At the r2SCAN level, SrB12H12 [P31c] shows a largest linear electro-optic coefficient of 3.27 pm/V, a (n³r)_max of 16.7 pm/V and a maximum electro-optic figure of merit n³r/ε (ε along the field) of 3.77 pm/V. At the r²SCAN+U and PBEsol+U level, Sr2YCu2MnO7 [Ima2] shows a clamped-ion dielectric permittivity ε(∞) of 6.41, an ionic part of the relative permittivity of 11.4, a RI of 2.53, a birefringence of 0.444, a sub-gap reflectivity R of 0.188 and an optical polarizability of 25.8 Å³ per formula unit. At the HSE06 + spin-orbit coupling level, mobile electrons in K2PtH4 [P4_2/mnm] shows a thermopower at 300 K for a doping level of 1e+18 cm⁻³ of -624 uV/K, a thermopower at 300 K for a doping level of 1e+19 cm⁻³ of -426 uV/K, a thermopower at 300 K for a doping level of 1e+20 cm⁻³ of -238 uV/K and a thermopower at 300 K for a doping level of 1e+21 cm⁻³ of -79 uV/K. At the r2SCAN level, Hf3Zn3N [Fd-3m] shows an average on-site IFC (Hf) of 184 N/m, an average on-site IFC (Zn) of 105 N/m and an average on-site IFC (N) of 204 N/m. According to r2SCAN, BaCrSe2F [P2_1/m] (T/K = 600) has a median speed of heat-carrying phonons along the lowest-κ direction of 1.4 km s⁻¹ and a median relaxation time of heat-carrying phonons along the lowest-κ direction of 7.9 ps. According to r²SCAN+rVV10, Ba2Ge2Se5 [Pnma] (T/K = 600) has a median phonon MFP for thermal transport of 11 nm, a median v_g of heat-carrying phonons of 1.7 km s⁻¹ and a median lifetime of heat-carrying phonons of 5.8 ps. According to r²SCAN and r²SCAN+rVV10, ordered Cd0.5Zn0.5Te0.5Se0.5 [I2_12_12_1] has a frequency of the highest polar LO mode of 218 cm-1. According to r2SCAN, TiSnO4 [I4_1md] has a powder SHG coefficient of 1.44 pm/V, a maximum SHG coefficient d for parallel pump and harmonic polarizations of 3.53 pm/V and a Miller coefficient of 0.017 pm/V. According to r2SCAN, Na2Tm2B2TeO10 [P2_1/c] has a static relative permittivity of 9. According to r2SCAN, MgInGaF6 [P312] (remark: signs depend on the cell's orientation) has an e14 coefficient of -0.03 C/m² and an e22 coefficient of -0.12 C/m². At the r²SCAN+rVV10 level, Ca5Al2Sb6 [Pbam] (at 600 K) shows a phonon frequency below which 50% of the heat is carried of 40 cm-1 and a phonon frequency below which 90% of the heat is carried of 92 cm-1. According to r²SCAN+rVV10, Sr5Al2As6 [Pbam] (at 600 K) has a κ_ph of 1.4 W/(m·K), a κ_L (isotopically pure) of 1.4 W/(m·K), a lattice contribution to the thermal conductivity with 100 nm grains of 1.2 W/(m·K), a lattice thermal diffusivity of 0.93 mm²/s, a volumetric heat capacity at constant volume of 1.52 MJ/(m³ K) and a heat-capacity-weighted anharmonic phonon linewidth as a percentage of frequency of 3.5. According to r2SCAN, Li2BaBe4O6 [P4/ncc] (at 300 K) has a lattice thermal conductivity along the a axis of 5.0 W/(m·K), a lattice thermal conductivity along the b axis of 5.0 W/(m·K) and a c-axis phonon thermal conductivity k_ph of 4.2 W/(m·K). At the r2SCAN level, Ca2La2MgTi3O12 [P1] (remark: signs depend on the cell's orientation) shows an e11 coefficient of 2.65 C/m², an e12 coefficient of 4.35 C/m², an e13 coefficient of 1.34 C/m², an e14 coefficient of 1.24 C/m², an e15 coefficient of -0.41 C/m² and an e16 coefficient of 0.20 C/m². According to HSE06 + spin-orbit coupling, holes in the valence band of CdCl2-type MgCl2 has a thermopower at 300 K for a doping level of 1e+18 cm⁻³ of 613 uV/K, a thermopower at 300 K for a doping level of 1e+19 cm⁻³ of 415 uV/K, a thermopower at 300 K for a doping level of 1e+20 cm⁻³ of 223 uV/K and a thermopower at 300 K for a doping level of 1e+21 cm⁻³ of 74 uV/K. At the HSE06 + spin-orbit coupling level, mobile electrons in Sr3TeSe2 [P-3m1] shows a maximum S²σ/τ at 300 K of 10 ×10¹⁰ W/(m K² s), a maximum S²σ/τ at 600 K of 28 ×10¹⁰ W/(m K² s) and a maximum S²σ/τ at 900 K of 50 ×10¹⁰ W/(m K² s). Experimentally, ZnS (F-43m) has a refractive index of 2.4 (zincblende, 300 K). According to r2SCAN, cubic ZnS has a largest linear electro-optic coefficient of 2.09 pm/V, a (n³r)_max of 26.5 pm/V, a maximum electro-optic figure of merit n³r/ε (ε along the field) of 3.11 pm/V and a RI of 2.33. According to r²SCAN + spin-orbit coupling, holes in the valence band of wurtzite BeO [P6_3mc] has a thermopower at 900 K for a doping level of 1e+18 cm⁻³ of 821 uV/K, a thermopower at 900 K for a doping level of 1e+19 cm⁻³ of 622 uV/K, a thermopower at 900 K for a doping level of 1e+20 cm⁻³ of 425 uV/K and a thermopower at 900 K for a doping level of 1e+21 cm⁻³ of 235 uV/K. At the r2SCAN level, La4NS3Cl3 [P63mc] shows a cell volume per atom of 25 Å³ per atom. At the r²SCAN + spin-orbit coupling level, mobile electrons in RbMo3Se3 [P6_3/m] (remark: The undoped crystal's own electrons and holes change the coefficient by 10 μV/K or more up to 10²⁰ per cm³ at 300 K, up to 10²⁰ at 600 K and up to 10²¹ at 900 K, and the second set's often at heavier doping and lower temperature too. Those values hang on the gap, and on giving electrons and holes the same relaxation time. r2SCAN can close a real gap. HSE06 gives these bands no gap) shows a thermopower at 600 K for a doping level of 1e+18 cm⁻³ of -3 uV/K, a thermopower at 600 K for a doping level of 1e+19 cm⁻³ of -3 uV/K, a thermopower at 600 K for a doping level of 1e+20 cm⁻³ of -7 uV/K and a thermopower at 600 K for a doping level of 1e+21 cm⁻³ of -12 uV/K. According to r²SCAN+rVV10 and PBEsol+U, Mg3MnTe4 [P-4m2] has a static relative permittivity of 8. At the r2SCAN level, Ba2ZrSnO6 [Fm-3m] (T/K = 600) shows a κ_ph of 4.1 W/(m·K), a κ_L (isotopically pure) of 4.2 W/(m·K), a lattice contribution to the thermal conductivity with 100 nm grains of 3.4 W/(m·K), a lattice thermal diffusivity of 1.5 mm²/s, a volumetric heat capacity at constant volume of 2.71 MJ/(m³ K) and a heat-capacity-weighted anharmonic phonon linewidth as a percentage of frequency of 4.3. At the r2SCAN level, La3CuO6 [P2/m] shows an O rms displacement from equilibrium along a, ⟨u_a²⟩^(1/2), at 298 K of 0.088 Å, an O rms displacement from equilibrium along b, ⟨u_b²⟩^(1/2), at 298 K of 0.080 Å and a root mean square atomic displacement (O, ∥ c, 298 K) of 0.091 Å. According to r²SCAN + spin-orbit coupling, HfRh3B [Pm-3m] (remark: The undoped crystal's own electrons and holes change the coefficient by 10 μV/K or more up to 10²⁰ per cm³ at 300 K, up to 10²¹ at 600 K and up to 10²¹ at 900 K, and the second set's often at heavier doping and lower temperature too. Those values, of which some even have their sign reversed, hang on the gap, and on giving electrons and holes the same relaxation time. r2SCAN usually makes a gap too narrow. HSE06 gives these bands a gap of 0.11 eV) has a thermoelectric power of the undoped crystal at 300 K with density-of-states scattering of -140 uV/K, a thermoelectric power of the undoped crystal at 600 K with density-of-states scattering of -95 uV/K and a thermoelectric power of the undoped crystal at 900 K with density-of-states scattering of -73 uV/K. According to r2SCAN, MgBeSe2 [I-42d] (at 300 K) has a median phonon MFP for thermal transport of 120 nm, a median v_g of heat-carrying phonons of 2.7 km s⁻¹ and a median lifetime of heat-carrying phonons of 41 ps. According to r2SCAN, merwinite (Ca3MgSi2O8) has a Froehlich coupling parameter of the electron polaron of 2.96, a binding energy of the electron polaron of 178 meV, an electron-polaron mass m_pol of 0.90 m_e and an average ħω_LO of 58 meV. At the HSE06 + spin-orbit coupling level, holes in the valence band of ZnPtF6 [R-3] (remark: The holes are so heavy that they may hop rather than move in bands, which the calculation assumes) shows a thermopower at 600 K for a doping level of 1e+18 cm⁻³ of 858 uV/K, a thermopower at 600 K for a doping level of 1e+19 cm⁻³ of 660 uV/K, a thermopower at 600 K for a doping level of 1e+20 cm⁻³ of 461 uV/K and a thermopower at 600 K for a doping level of 1e+21 cm⁻³ of 260 uV/K. According to r2SCAN, Suzuki-type Li6MgBr8 has a √⟨u²⟩ per Cartesian component for Li at 298 K of 0.189 Å, a √⟨u²⟩ per Cartesian component for Mg at 298 K of 0.127 Å and a √⟨u²⟩ per Cartesian component for Br at 298 K of 0.127 Å. According to r2SCAN, BaAgPdF6 [P1] has a highest phonon frequency ω_max of 560 cm-1, an ω_LO,max at Γ of 559 cm-1, a ⟨ω_ph⟩ of 215 cm-1, an equivalent Debye temperature for the first phonon frequency moment of 413 K, a maximum phonon gap of 89 cm-1 and an energy of zero-point lattice vibrations of 40.0 meV/atom. According to r²SCAN+rVV10, KYS2 [R-3m] has a closest Y–S contact distance of 2.76 Å and a closest K–S contact distance of 3.16 Å. According to r2SCAN, BiCuMo2O8 [P1] (remark: signs depend on the cell's orientation) has an e11 coefficient of -0.18 C/m², an e12 coefficient of 0.06 C/m², an e13 coefficient of -0.27 C/m², an e14 coefficient of 0.05 C/m², an e15 coefficient of -0.45 C/m² and an e16 coefficient of -0.23 C/m². At the r2SCAN level, langasite-type Ba3Ga3NbSi2O14 shows a frequency of the highest polar LO mode of 1028 cm-1.